When RbAg2YCl6 (rubidium silver yttrium chloride) (R-3) is calculated with evGW@r2SCAN, the computed smallest direct gap is 6.520 eV.